Relaxed structures from a DFT study of interstitial N in InAl3As4 (P-43m)

They can include metastable forms and reference structures, such as a clean host or a free molecule. Learned potentials proposed many of the starting structures, and made any amorphous part.

A periodic cell (Al36As48In12N, charge +1), relaxed in r2SCAN with forces of up to 0.10 eV/Å left:
97
Lattice="5.7807 11.5614 5.7807 5.7807 5.7807 -11.5614 -5.7807 11.5614 -5.7807" pbc="T T T"
As 1.502 18.787 -15.798
Al 2.858 17.257 -14.42
As 1.49 15.76 -13.046
As 4.222 18.779 -13.044
As 4.29 24.749 -12.977
In 0.013 11.565 -11.577
Al 2.906 14.4 -11.56
In 0.011 17.321 -11.572
Al 2.901 20.223 -11.551
As 4.294 10.042 -10.065
As 7.23 13.15 -10.074
As -1.495 15.824 -10.06
As 4.255 15.845 -10.078
As 1.5 18.844 -10.064
As 4.275 21.622 -10.065
As 1.52 13.04 -10.046
Al 5.788 8.657 -8.681
Al 2.891 11.518 -8.673
Al -0.005 14.421 -8.69
Al 5.734 14.502 -8.65
Al 2.883 17.332 -8.687
Al 8.671 17.371 -8.668
Al 5.771 20.232 -8.674
Al 2.889 23.125 -8.68
Al 5.774 25.971 -8.678
Al 2.891 5.778 -8.644
Al 8.496 11.809 -8.449
As 4.291 7.281 -7.281
As 1.523 9.981 -7.302
As 7.289 10.045 -7.28
As -1.468 12.985 -7.332
As 4.249 13.067 -7.302
As 1.51 15.801 -7.298
As 7.275 15.865 -7.285
As 4.255 18.846 -7.303
As 1.49 21.65 -7.289
As 7.284 21.602 -7.288
As 4.261 24.62 -7.287
In 0.197 17.61 -6.031
Al 2.895 8.626 -5.768
In 0.03 11.483 -5.815
In 5.778 11.588 -5.793
Al 2.888 14.429 -5.761
In 11.553 17.341 -5.78
In 5.762 17.359 -5.779
Al 8.666 20.225 -5.773
Al 2.92 20.28 -5.813
Al 8.637 14.525 -5.716
Al -2.662 14.23 -5.61
N -1.424 14.864 -4.36
As 1.512 7.241 -4.253
As -1.505 10.027 -4.28
As 4.268 10.076 -4.316
As 1.522 12.993 -4.304
As 7.274 13.076 -4.263
As 4.264 15.835 -4.283
As -1.497 16.656 -4.298
As 7.293 18.827 -4.273
As 4.3 21.611 -4.284
As 10.067 15.855 -4.242
As 1.553 18.936 -4.246
Al -0.203 14.235 -3.093
Al 2.898 5.725 -2.863
Al 0 8.638 -2.895
Al 5.8 8.731 -2.949
Al 2.897 11.536 -2.889
Al 5.767 14.459 -2.885
Al 2.844 17.294 -2.898
Al 5.772 20.186 -2.899
Al -0.013 20.291 -2.885
Al 2.89 23.086 -2.91
Al 0.06 2.9 -2.835
As 1.334 15.769 -1.664
As 4.231 7.399 -1.603
As -1.484 7.242 -1.509
As 1.487 10.056 -1.516
As 4.239 13.086 -1.52
As 7.278 15.833 -1.497
As 4.242 18.811 -1.521
As 1.51 21.62 -1.491
As 1.672 4.194 -1.351
Al 2.82 14.47 -0.054
In 0.042 5.737 -0.009
Al 2.889 8.723 0.002
In 0.008 11.559 0.005
In 5.77 11.614 -0.004
Al 8.67 14.448 0
In 0.002 17.316 -0.031
In 5.762 17.331 0.005
Al 2.887 20.202 0
As 4.274 10.093 1.498
As 1.499 13.082 1.498
As 7.301 13.072 1.522
As 4.277 15.801 1.498
As 1.507 18.81 1.495
Al 2.9 17.308 2.882
As 4.286 13.085 4.281

A periodic cell (Al18As24In6N, charge +1), relaxed in r2SCAN with forces of up to 0.25 eV/Å left:
49
Lattice="-5.7807 -5.7807 5.7807 -5.7807 5.7807 5.7807 -5.7807 0 -11.5614" pbc="T T T"
As -7.219 -1.397 -10.073
Al -8.659 0.03 -8.675
As -7.187 1.553 -7.424
In -5.867 0.043 -5.771
Al -8.633 2.864 -5.837
In -11.459 -5.49 -5.652
Al -8.995 -2.801 -5.689
N -10.319 -3.722 -4.526
As -7.395 -1.469 -4.287
As -10.07 1.526 -4.303
Al -11.437 -2.889 -3.192
Al -5.82 -2.855 -2.948
Al -8.701 0.043 -2.868
Al -2.853 -0.023 -2.861
Al -11.659 2.833 -2.913
Al -5.677 2.76 -2.859
As -7.426 -4.276 -1.626
As -10.126 -1.507 -1.583
As -4.31 -1.482 -1.52
As -7.294 1.511 -1.47
As -13.249 1.579 -1.476
As -15.831 -1.388 -1.402
As -10.254 4.008 -1.26
In -11.662 0.026 -0.076
Al -8.777 -2.868 -0.041
In -5.773 0.027 0.033
Al -8.675 2.771 0.138
As -7.336 -1.509 1.444
As -10.004 -4.355 1.49
As -12.91 -1.716 1.485
As -10.129 1.417 1.547
As -4.275 1.553 1.544
As -7.277 4.277 1.516
As -14.502 1.094 1.834
Al -5.829 -2.852 2.84
Al -8.689 -0.028 2.896
Al -5.761 2.957 2.95
Al -14.352 -0.775 3.228
As -4.355 -1.433 4.21
As -7.328 1.556 4.235
As -7.282 -4.222 4.293
As -10.054 -1.53 4.272
In -5.833 0.07 5.735
Al -8.686 -2.858 5.806
In -11.561 -0.029 5.751
Al -8.656 2.967 5.752
As -10.083 1.559 7.235
As -7.304 -1.447 7.252
Al -8.707 0.029 8.653

A periodic cell (Al18As24In6N, atomic moments summing to 0.5 μB), relaxed in r2SCAN with forces of up to 0.36 eV/Å left:
49
Lattice="-5.7807 -5.7807 5.7807 -5.7807 5.7807 5.7807 -5.7807 0 -11.5614" pbc="T T T"
As -10.063 -1.506 -7.269
As -7.34 1.534 -7.308
In -5.825 0.063 -5.807
Al -8.755 2.854 -5.782
Al -8.683 -2.851 -5.746
As -10.068 -4.274 -4.306
As -7.356 -1.38 -4.275
As -10.14 1.507 -4.266
Al -5.609 -2.629 -3.097
Al -11.589 -2.921 -2.932
Al -2.88 0.057 -2.864
Al -11.579 2.937 -2.879
Al -8.737 0.067 -2.842
Al -5.863 2.831 -2.825
As -7.141 -4.185 -1.66
As -10.055 -1.585 -1.564
As -10.085 4.393 -1.557
As -4.278 -1.401 -1.461
As -13.088 1.539 -1.492
As -7.479 1.579 -1.343
In -11.771 -0.25 -0.168
Al -8.635 -2.939 -0.047
In -5.855 0.05 0.018
Al -8.902 3.118 0.169
N -10.121 2.588 1.436
As -10.078 -4.258 1.509
As -13.172 -1.603 1.539
As -7.233 -1.601 1.493
As -1.533 -1.497 1.506
As -4.319 1.484 1.548
As -7.274 4.382 1.501
As -10.18 0.769 1.583
Al -5.741 -2.929 2.905
Al -2.92 -0.007 2.903
Al -14.423 0.067 2.866
Al -5.821 2.919 2.862
Al -8.543 -0.248 3.048
As -7.276 -4.248 4.309
As -7.327 1.52 4.256
As -4.308 4.274 4.267
As -10.088 -1.62 4.356
In -11.556 0.047 5.723
In -5.825 -0.003 5.769
Al -8.705 2.918 5.773
In -5.795 5.768 5.778
Al -8.69 -2.946 5.851
As -7.312 -1.501 7.293
As -10.042 1.5 7.27
Al -8.688 0.008 8.677

A periodic cell (Al36As48In12N, atomic moments summing to 0.5 μB), relaxed in r2SCAN with forces of up to 0.24 eV/Å left:
97
Lattice="5.7807 11.5614 5.7807 5.7807 5.7807 -11.5614 -5.7807 11.5614 -5.7807" pbc="T T T"
As 1.486 18.824 -15.816
Al 0.008 14.46 -14.461
Al 2.889 17.323 -14.45
As 4.267 13.078 -13.072
As 1.505 15.835 -13.06
As 4.262 18.839 -13.066
In 5.755 5.802 -11.557
Al 2.888 8.681 -11.558
In 0.012 11.59 -11.587
In 5.781 11.582 -11.555
Al -2.884 14.461 -11.556
In 0.008 17.363 -11.567
Al 2.898 20.245 -11.557
Al 2.899 14.464 -11.548
In 5.78 17.347 -11.545
As 4.286 10.057 -10.059
As 1.531 13.052 -10.07
As -1.491 15.849 -10.062
As 4.297 21.637 -10.078
As 4.272 15.856 -10.031
As 7.224 18.85 -9.978
As 1.518 18.859 -10.049
Al 5.796 8.684 -8.665
Al 2.896 11.544 -8.673
Al 0.013 14.422 -8.714
Al 5.787 14.463 -8.664
Al 0.025 20.256 -8.675
Al 2.917 23.146 -8.713
Al 8.662 23.116 -8.671
Al -2.852 11.595 -8.644
Al 2.893 17.376 -8.631
Al 8.637 17.363 -8.647
Al 5.696 20.237 -8.599
As 4.272 7.299 -7.297
As 1.5 10.049 -7.287
As 7.315 10.077 -7.293
As -1.495 13.109 -7.279
As 4.277 13.06 -7.297
As 1.531 15.768 -7.343
As 7.268 15.856 -7.269
As 7.274 21.614 -7.286
As 1.493 21.706 -7.34
As 4.273 24.653 -7.304
As 4.112 18.938 -7.144
In -0.185 17.118 -5.956
Al 8.741 14.452 -5.867
In 0 5.788 -5.787
Al 2.891 8.671 -5.78
In -0.007 11.562 -5.793
In 5.798 11.565 -5.782
Al -2.94 14.412 -5.771
Al 2.896 14.418 -5.775
In 5.738 17.39 -5.79
Al 2.684 20.451 -5.608
N 1.451 19.921 -4.358
As 1.508 7.285 -4.273
As -1.503 10.05 -4.286
As 4.284 10.058 -4.28
As 1.51 13.047 -4.272
As 7.358 13.071 -4.338
As -1.572 15.751 -4.255
As 4.359 15.753 -4.294
As 10.058 15.828 -4.294
As 7.291 18.849 -4.278
As 4.317 21.685 -4.259
As 1.432 18.104 -4.203
Al 0.193 20.466 -3.114
Al 0.012 2.899 -2.892
Al 2.892 5.782 -2.891
Al 0.001 8.672 -2.892
Al 2.9 11.551 -2.882
Al 0.002 14.413 -2.886
Al 5.858 14.409 -2.907
Al 8.679 17.337 -2.906
Al -2.844 17.374 -2.892
Al 5.784 20.238 -2.913
Al 3.056 17.096 -2.72
As -1.359 18.944 -1.676
As 1.503 4.287 -1.495
As 4.267 7.325 -1.516
As 1.501 10.059 -1.497
As 4.26 13.106 -1.526
As 7.298 15.844 -1.505
As 4.266 18.859 -1.522
As 1.534 21.686 -1.471
As 1.49 15.739 -1.419
In -0.007 17.388 -0.053
Al 2.889 8.693 0.023
In 5.766 11.613 -0.027
Al 2.876 20.234 -0.002
Al 2.875 14.399 0.079
As 1.516 7.298 1.517
As 4.231 10.147 1.481
As 7.3 13.072 1.511
As 4.28 15.842 1.509
As 1.507 18.846 1.501
As 4.265 13.093 4.266

A periodic cell (Al18As24In6N, charge +2, net moment 1 μB), relaxed in HSE06 with forces of up to 0.31 eV/Å left:
49
Lattice="-5.7807 -5.7807 5.7807 -5.7807 5.7807 5.7807 -5.7807 0 -11.5614" pbc="T T T"
As -7.301 1.499 -7.202
Al -8.359 -2.574 -6.092
In -11.561 -0.011 -5.762
In -5.795 0.001 -5.7
Al -8.66 2.935 -5.709
As -10.062 -4.263 -5.195
As -12.887 -1.67 -4.26
As -10.048 1.488 -4.281
As -7.3 -1.513 -4.2
N -10.142 -4.359 -3.441
Al -14.358 -0.077 -2.981
Al -2.959 0.006 -2.929
Al -11.505 2.909 -2.913
Al -8.697 0.023 -2.846
Al -11.382 -3.074 -2.719
As -12.993 1.435 -1.56
As -4.279 -1.507 -1.497
As -7.298 1.522 -1.494
As -7.294 -4.241 -1.44
As -10.035 -1.492 -1.437
As -10.103 4.267 -1.432
In -5.791 0 -0.025
Al -8.675 2.877 0.029
Al -8.647 -2.852 0.07
In -11.57 -0.028 0.077
As -10.114 -4.205 1.527
As -7.248 -1.479 1.538
As -1.547 -1.529 1.548
As -10.052 1.49 1.525
As -4.284 1.524 1.456
As -7.308 4.285 1.517
As -13.222 -1.343 1.59
Al -5.725 -2.916 2.819
Al -5.807 2.854 2.85
Al -11.641 -2.807 2.915
Al -8.657 0.006 2.916
Al -2.877 0.103 2.851
Al -11.546 2.852 2.92
Al -14.659 0.171 3.073
As -7.313 -4.226 4.202
As -4.29 -1.431 4.185
As -10.046 -1.498 4.279
As -7.267 1.498 4.3
In -6.083 5.442 5.446
Al -8.653 -2.872 5.784
In -11.58 -0.041 5.772
Al -8.695 2.86 5.772
As -10.025 1.428 7.257
As -9.976 -1.57 9.973

A periodic cell (Al18As24In6N, charge +1), relaxed in HSE06 with forces of up to 0.15 eV/Å left:
49
Lattice="-5.7807 -5.7807 5.7807 -5.7807 5.7807 5.7807 -5.7807 0 -11.5614" pbc="T T T"
As -7.257 -1.481 -10.06
As -7.248 1.51 -7.344
Al -8.684 2.823 -5.857
Al -8.604 -2.724 -5.843
In -5.696 0.108 -5.822
In -11.401 -5.73 -5.612
As -7.235 -1.361 -4.33
As -10.072 1.511 -4.303
As -9.908 -3.947 -4.128
Al -5.72 -2.709 -2.952
Al -8.67 0.051 -2.894
Al -11.642 2.803 -2.912
Al -5.714 2.815 -2.877
N -8.709 -4.651 -2.837
Al -11.627 -2.712 -2.838
Al -2.784 0.04 -2.833
As -7.425 -3.939 -1.642
As -15.844 -1.464 -1.48
As -10.098 -1.372 -1.463
As -4.24 -1.414 -1.483
As -13.178 1.499 -1.519
As -7.27 1.512 -1.483
As -10.189 4.06 -1.387
In -5.763 0.042 0.033
In -11.629 0.108 0.021
Al -8.728 -2.718 0.07
Al -8.656 2.82 0.075
As -12.945 -1.692 1.379
As -9.951 -4.273 1.518
As -4.268 1.556 1.517
As -7.281 4.322 1.472
As -7.271 -1.431 1.551
As -10.095 1.513 1.564
Al -5.783 -2.868 2.892
Al -14.474 -0.65 2.881
Al -8.689 0.028 2.934
Al -2.877 0.026 2.851
Al -5.784 2.946 2.886
As -4.289 -1.441 4.236
As -10.088 -1.484 4.278
As -7.297 1.56 4.263
As -7.177 -4.252 4.394
In -11.721 0.057 5.606
In -5.798 0.044 5.739
Al -8.674 -2.849 5.795
Al -8.672 2.932 5.768
As -10.169 1.532 7.17
As -7.322 -1.409 7.259
Al -8.783 0.039 8.611

A periodic cell (Al18As24In6N, net moment 1 μB), relaxed in HSE06 with forces of up to 0.30 eV/Å left:
49
Lattice="-5.7807 -5.7807 5.7807 -5.7807 5.7807 5.7807 -5.7807 0 -11.5614" pbc="T T T"
Al -8.708 -0.054 -8.624
As -7.323 1.566 -7.348
As -9.898 -1.62 -7.103
In -5.612 0.234 -5.951
In -11.509 -0.042 -5.793
Al -8.69 2.899 -5.769
Al -8.454 -3.163 -5.562
N -7.181 -2.6 -4.362
As -7.374 -0.78 -4.347
As -10.153 1.586 -4.265
As -10.113 -4.401 -4.239
Al -11.565 -2.895 -2.945
Al -2.942 -0.045 -2.864
Al -11.7 2.893 -2.894
Al -5.8 2.896 -2.869
Al -8.867 0.208 -2.704
As -4.447 -1.613 -1.657
As -7.313 -4.385 -1.453
As -10.019 -1.588 -1.509
As -13.069 1.371 -1.535
As -10.128 4.185 -1.464
As -7.289 1.558 -1.411
Al -8.575 -2.892 0.041
In -11.535 -0.09 -0.026
In -5.767 -0.059 -0.033
Al -8.71 2.873 0.093
As -10.002 -4.21 1.54
As -13.081 -1.513 1.519
As -1.617 -1.528 1.465
As -10.022 1.357 1.512
As -4.299 1.441 1.515
As -7.184 -1.541 1.563
As -7.309 4.257 1.554
Al -11.751 2.638 2.688
Al -8.631 -0.084 2.923
Al -5.811 2.831 2.895
Al -5.696 -2.93 2.991
Al -14.51 -0.087 2.955
As -7.3 -4.326 4.286
As -10.054 -1.551 4.313
As -7.284 1.451 4.3
As -4.307 4.235 4.264
Al -8.771 2.856 5.705
Al -8.671 -2.956 5.803
In -11.565 -0.063 5.821
In -5.823 5.708 5.777
As -7.276 -1.521 7.238
As -10.067 1.467 7.289
Al -8.691 -0.072 8.637

A periodic cell (Al18As24In6N, charge -1), relaxed in HSE06 with forces of up to 0.20 eV/Å left:
49
Lattice="-5.7807 -5.7807 5.7807 -5.7807 5.7807 5.7807 -5.7807 0 -11.5614" pbc="T T T"
As -7.32 1.557 -7.35
As -9.972 -1.671 -7.209
In -11.452 -0.063 -5.805
In -5.74 0.163 -5.833
Al -8.683 2.893 -5.773
Al -8.414 -3.057 -5.536
As -7.649 -0.936 -4.542
N -7.079 -2.729 -4.313
As -10.121 1.574 -4.253
As -10.092 -4.349 -4.248
Al -11.567 -2.888 -2.934
Al -2.944 -0.034 -2.855
Al -11.664 2.896 -2.887
Al -5.803 2.894 -2.869
Al -8.767 0.164 -2.742
As -4.414 -1.603 -1.617
As -10.047 -1.548 -1.505
As -13.073 1.414 -1.525
As -7.307 -4.387 -1.424
As -7.287 1.57 -1.399
As -10.141 4.229 -1.438
Al -8.641 -2.907 0.013
In -11.545 -0.042 -0.003
In -5.772 -0.049 -0.022
Al -8.716 2.885 0.092
As -10.03 -4.231 1.54
As -7.229 -1.562 1.509
As -13.088 -1.502 1.526
As -1.586 -1.512 1.472
As -9.982 1.355 1.537
As -4.293 1.457 1.509
As -7.312 4.253 1.575
Al -11.685 2.638 2.753
Al -5.742 -2.921 2.911
Al -8.602 -0.092 2.923
Al -2.949 -0.062 2.939
Al -5.8 2.836 2.909
Al -14.516 -0.055 2.96
As -7.295 -4.314 4.273
As -10.05 -1.546 4.305
As -7.261 1.442 4.315
As -4.294 4.255 4.266
Al -8.737 2.859 5.722
Al -8.664 -2.941 5.796
In -11.568 -0.079 5.831
In -5.801 5.745 5.782
As -7.264 -1.506 7.232
As -10.061 1.458 7.273
Al -8.669 -0.05 8.64

A periodic cell (Al18As24In6N, charge -3), relaxed in HSE06 with forces of up to 0.17 eV/Å left:
49
Lattice="-5.7807 -5.7807 5.7807 -5.7807 5.7807 5.7807 -5.7807 0 -11.5614" pbc="T T T"
As -7.335 1.462 -7.328
As -9.938 -1.652 -7.219
In -5.727 -0.034 -5.895
Al -8.696 2.807 -5.799
Al -8.321 -3.267 -5.403
As -10.297 -4.266 -4.288
As -7.303 -1.298 -4.293
As -10.119 1.482 -4.298
Al -11.643 -2.853 -2.87
Al -2.96 -0.066 -2.861
Al -8.731 0.024 -2.859
Al -5.807 2.807 -2.907
Al -11.537 2.935 -2.901
As -13.068 1.493 -1.671
As -9.94 4.359 -1.651
As -4.388 -1.656 -1.645
As -10.146 -1.459 -1.46
As -7.289 1.48 -1.468
As -7.33 -4.26 -1.305
In -5.744 -0.103 -0.077
Al -8.695 2.93 -0.057
Al -8.74 -2.845 0.045
In -0.088 -0.014 -0.049
In -11.713 0.133 0.13
As -10.075 -4.32 1.496
As -13.075 -1.675 1.471
As -7.277 -1.501 1.517
As -1.542 -1.521 1.478
N -13.055 1.433 1.47
As -9.915 1.494 1.482
As -4.318 1.472 1.467
As -7.301 4.259 1.515
Al -14.139 0.35 2.533
Al -11.964 2.521 2.518
Al -5.751 -2.847 2.911
Al -2.971 -0.065 2.887
Al -8.622 0.016 2.893
Al -5.798 2.867 2.886
As -7.325 -4.273 4.21
As -10.092 -1.502 4.238
As -7.261 1.488 4.328
As -4.284 4.274 4.269
Al -8.713 -2.911 5.743
In -5.713 -0.106 5.714
Al -8.723 2.931 5.725
In -11.571 -0.018 5.814
As -7.332 -1.504 7.224
As -10.075 1.521 7.262
Al -8.693 0.006 8.604

A periodic cell (Al18As24In6N, charge -2, net moment 1 μB), relaxed in HSE06 with forces of up to 0.16 eV/Å left:
49
Lattice="-5.7807 -5.7807 5.7807 -5.7807 5.7807 5.7807 -5.7807 0 -11.5614" pbc="T T T"
As -7.33 1.464 -7.314
As -9.944 -1.65 -7.215
In -5.726 -0.035 -5.886
Al -8.699 2.831 -5.81
Al -8.353 -3.23 -5.482
As -10.267 -4.26 -4.283
As -7.308 -1.325 -4.288
As -10.108 1.495 -4.305
Al -11.649 -2.862 -2.872
Al -2.955 -0.067 -2.866
Al -8.719 0.047 -2.872
Al -5.798 2.831 -2.904
Al -11.534 2.935 -2.907
As -13.056 1.477 -1.657
As -9.951 4.356 -1.65
As -4.381 -1.654 -1.639
As -10.105 -1.486 -1.488
As -7.286 1.492 -1.479
As -7.33 -4.262 -1.322
In -5.745 -0.094 -0.079
Al -8.704 2.929 -0.068
In -0.075 -0.023 -0.04
In -11.647 0.068 0.049
Al -8.725 -2.855 0.065
As -10.081 -4.319 1.502
As -13.069 -1.626 1.463
As -7.268 -1.498 1.521
N -13.067 1.481 1.473
As -9.949 1.482 1.472
As -4.311 1.461 1.472
As -7.311 4.247 1.508
Al -14.153 0.332 2.555
Al -11.912 2.554 2.553
Al -5.752 -2.868 2.916
Al -2.959 -0.066 2.894
Al -8.637 -0.005 2.896
Al -5.804 2.854 2.876
As -7.321 -4.29 4.222
As -10.085 -1.511 4.252
As -7.268 1.474 4.312
As -4.293 4.268 4.256
In -5.717 -0.097 5.718
Al -8.723 2.908 5.725
Al -8.701 -2.925 5.753
In -11.578 -0.031 5.812
As -7.324 -1.508 7.229
As -10.079 1.505 7.264
As -7.327 4.253 7.258
Al -8.697 -0.011 8.606

A periodic cell (Al18As24In6N, charge +3), relaxed in HSE06 with forces of up to 0.19 eV/Å left:
49
Lattice="-5.7807 -5.7807 5.7807 -5.7807 5.7807 5.7807 -5.7807 0 -11.5614" pbc="T T T"
Al -8.662 0.104 -8.641
As -7.263 1.515 -7.212
Al -8.204 -2.49 -6.169
In -11.582 0.005 -5.723
In -5.745 0.033 -5.685
Al -8.616 2.927 -5.678
As -10.088 -4.319 -5.454
As -10.033 1.483 -4.27
As -12.913 -1.654 -4.235
As -7.273 -1.499 -4.2
N -10.151 -4.377 -3.714
Al -2.959 -0.005 -2.904
Al -11.469 2.92 -2.901
Al -11.364 -3.109 -2.834
Al -8.685 0.018 -2.834
As -7.316 -4.239 -1.489
As -10.022 -1.55 -1.486
As -15.739 -1.482 -1.472
As -4.289 -1.493 -1.464
As -12.968 1.409 -1.544
As -7.295 1.527 -1.483
As -10.079 4.321 -1.463
In -5.798 0.03 0.016
Al -8.678 2.896 0.017
Al -8.626 -2.857 0.057
In -11.521 -0.079 0.07
As -7.251 -1.479 1.549
As -10.039 1.491 1.511
As -4.292 1.546 1.545
As -7.316 4.293 1.532
As -10.077 -4.18 1.558
As -1.632 -1.601 1.631
As -13.183 -1.357 1.602
Al -5.728 -2.914 2.818
Al -11.627 -2.808 2.937
Al -8.657 0.012 2.923
Al -11.528 2.851 2.916
Al -5.836 2.896 2.907
Al -14.66 0.198 2.952
As -7.294 -4.197 4.269
As -10.042 -1.498 4.296
As -4.311 -1.474 4.26
As -7.281 1.509 4.331
In -6.284 5.311 5.453
In -11.623 -0.047 5.741
Al -8.679 -2.856 5.834
Al -8.755 2.825 5.796
As -10.079 1.396 7.266
Al -8.587 -0.054 8.579

A periodic cell (Al18As24In6N, charge +1, net moment 2 μB), relaxed in HSE06 with forces of up to 0.47 eV/Å left:
49
Lattice="-5.7807 -5.7807 5.7807 -5.7807 5.7807 5.7807 -5.7807 0 -11.5614" pbc="T T T"
As -7.334 1.514 -7.339
As -9.905 -1.627 -7.125
In -5.514 0.24 -6.042
In -11.532 -0.081 -5.805
Al -8.685 2.886 -5.778
Al -8.476 -3.141 -5.62
N -7.187 -2.544 -4.373
As -7.293 -0.748 -4.256
As -10.153 1.55 -4.298
As -10.079 -4.4 -4.248
Al -11.561 -2.924 -2.95
Al -2.913 -0.075 -2.867
Al -11.689 2.877 -2.919
Al -5.789 2.887 -2.877
Al -8.929 0.263 -2.641
As -4.432 -1.623 -1.663
As -10.005 -1.612 -1.528
As -13.049 1.369 -1.539
As -10.083 4.148 -1.508
As -7.264 1.538 -1.414
Al -8.569 -2.912 0.03
In -11.524 -0.104 -0.043
In -5.758 -0.094 -0.03
Al -8.68 2.868 0.088
As -9.999 -4.248 1.545
As -13.057 -1.539 1.492
As -10.016 1.353 1.483
As -4.292 1.417 1.506
As -7.28 4.252 1.533
As -7.196 -1.559 1.558
Al -11.713 2.637 2.688
Al -14.476 -0.107 2.914
Al -8.634 -0.091 2.918
Al -2.923 -0.091 2.906
Al -5.798 2.812 2.884
Al -5.699 -2.951 2.977
As -7.291 -4.34 4.278
As -10.044 -1.568 4.303
As -13.092 1.392 4.294
As -7.277 1.436 4.289
As -4.296 4.217 4.254
Al -8.757 2.837 5.695
Al -8.669 -2.979 5.795
In -11.543 -0.062 5.796
In -5.799 5.706 5.758
As -7.282 -1.551 7.25
As -7.371 4.239 7.22
As -10.057 1.461 7.281
Al -8.69 -0.079 8.636

A periodic cell (Al18As24In6N, charge +2, net moment 1 μB), relaxed in DD-RSH-CAM with forces of up to 0.23 eV/Å left:
49
Lattice="-5.7807 -5.7807 5.7807 -5.7807 5.7807 5.7807 -5.7807 0 -11.5614" pbc="T T T"
As -7.332 -1.533 -10.006
As -7.305 1.5 -7.201
Al -8.359 -2.59 -6.084
In -11.56 -0.014 -5.763
In -5.798 -0.002 -5.697
Al -8.661 2.938 -5.71
As -10.063 -4.261 -5.185
As -12.886 -1.678 -4.258
As -10.043 1.49 -4.283
As -7.302 -1.52 -4.193
N -10.142 -4.358 -3.437
Al -14.354 -0.077 -2.982
Al -2.961 0.01 -2.93
Al -11.501 2.909 -2.917
Al -8.697 0.023 -2.848
Al -11.384 -3.082 -2.72
As -12.987 1.437 -1.571
As -4.274 -1.508 -1.499
As -7.301 1.527 -1.499
As -7.297 -4.236 -1.444
As -10.032 -1.499 -1.445
As -10.1 4.268 -1.437
In -5.792 0.001 -0.025
Al -8.675 2.879 0.027
Al -8.646 -2.85 0.072
In -11.572 -0.031 0.072
As -10.115 -4.2 1.527
As -7.248 -1.481 1.543
As -10.05 1.492 1.523
As -4.281 1.528 1.461
As -7.313 4.284 1.52
As -13.228 -1.339 1.593
Al -5.723 -2.92 2.82
Al -11.642 -2.802 2.913
Al -8.655 0.009 2.915
Al -2.878 0.101 2.854
Al -11.543 2.852 2.92
Al -5.806 2.859 2.852
Al -14.661 0.178 3.071
As -7.319 -4.222 4.195
As -4.286 -1.44 4.187
As -10.042 -1.499 4.275
As -7.268 1.503 4.299
In -6.086 5.448 5.453
Al -8.652 -2.873 5.782
In -11.582 -0.042 5.77
Al -8.694 2.862 5.774
As -10.022 1.427 7.257
As -9.972 -1.567 9.972

A periodic cell (Al18As24In6N, charge +1), relaxed in DD-RSH-CAM with forces of up to 0.29 eV/Å left:
49
Lattice="-5.7807 -5.7807 5.7807 -5.7807 5.7807 5.7807 -5.7807 0 -11.5614" pbc="T T T"
As -7.259 -1.483 -10.059
As -7.252 1.514 -7.349
Al -8.684 2.823 -5.858
Al -8.607 -2.726 -5.843
In -5.695 0.111 -5.821
In -11.394 -5.728 -5.605
As -7.238 -1.365 -4.327
As -10.069 1.515 -4.3
As -9.902 -3.944 -4.121
Al -5.721 -2.709 -2.949
Al -8.67 0.05 -2.894
Al -11.643 2.802 -2.913
Al -5.713 2.815 -2.876
N -8.711 -4.655 -2.836
Al -11.626 -2.712 -2.841
Al -2.781 0.04 -2.831
As -7.432 -3.937 -1.649
As -15.843 -1.466 -1.482
As -10.095 -1.376 -1.466
As -4.236 -1.416 -1.485
As -13.184 1.502 -1.524
As -7.273 1.515 -1.486
As -10.189 4.057 -1.388
In -5.763 0.042 0.033
In -11.63 0.111 0.02
Al -8.725 -2.719 0.069
Al -8.655 2.82 0.076
As -12.946 -1.695 1.38
As -9.945 -4.271 1.523
As -4.265 1.56 1.521
As -7.283 4.321 1.474
As -7.273 -1.434 1.556
As -10.092 1.516 1.569
Al -5.783 -2.87 2.892
Al -14.474 -0.65 2.881
Al -8.689 0.028 2.935
Al -2.877 0.026 2.85
Al -5.784 2.947 2.886
As -4.286 -1.445 4.232
As -10.085 -1.487 4.277
As -7.299 1.564 4.259
As -7.176 -4.25 4.395
In -11.726 0.059 5.599
In -5.798 0.044 5.738
Al -8.674 -2.85 5.795
Al -8.671 2.932 5.768
As -10.169 1.534 7.169
As -7.326 -1.411 7.262
Al -8.787 0.039 8.608

A periodic cell (Al18As24In6N, net moment 1 μB), relaxed in DD-RSH-CAM with forces of up to 0.42 eV/Å left:
49
Lattice="-5.7807 -5.7807 5.7807 -5.7807 5.7807 5.7807 -5.7807 0 -11.5614" pbc="T T T"
Al -8.709 -0.054 -8.622
As -7.327 1.569 -7.352
As -9.89 -1.625 -7.103
In -5.611 0.233 -5.951
In -11.507 -0.042 -5.794
Al -8.69 2.898 -5.768
Al -8.452 -3.164 -5.56
N -7.181 -2.603 -4.363
As -7.376 -0.788 -4.345
As -10.151 1.59 -4.261
As -10.11 -4.397 -4.235
Al -11.566 -2.893 -2.946
Al -2.943 -0.045 -2.863
Al -11.702 2.895 -2.895
Al -5.801 2.895 -2.869
Al -8.865 0.205 -2.706
As -4.447 -1.618 -1.665
As -7.318 -4.38 -1.456
As -10.014 -1.593 -1.513
As -13.072 1.375 -1.537
As -10.126 4.178 -1.467
As -7.292 1.561 -1.413
Al -8.574 -2.89 0.043
In -11.534 -0.092 -0.027
In -5.767 -0.059 -0.034
Al -8.709 2.874 0.094
As -9.997 -4.206 1.544
As -13.084 -1.516 1.522
As -1.623 -1.53 1.466
As -10.021 1.361 1.515
As -4.296 1.443 1.518
As -7.185 -1.542 1.569
As -7.312 4.256 1.558
Al -11.754 2.639 2.685
Al -8.632 -0.083 2.924
Al -5.811 2.831 2.894
Al -5.694 -2.929 2.995
Al -14.511 -0.088 2.956
As -7.303 -4.322 4.283
As -10.05 -1.555 4.31
As -7.287 1.454 4.298
As -4.303 4.231 4.26
Al -8.774 2.857 5.703
Al -8.671 -2.956 5.803
In -11.564 -0.063 5.82
In -5.823 5.708 5.776
As -7.279 -1.522 7.24
As -10.064 1.472 7.293
Al -8.691 -0.071 8.637
